1. Na3Cu3Mn2O10 (Cm): r2SCAN+U magnetic moment per atom 0.00 μB per atom
2. tetragonal CsAuCl3 perovskite (I4/mmm, tetragonal): r2SCAN electronic part of the relative permittivity at the r²SCAN level 9.63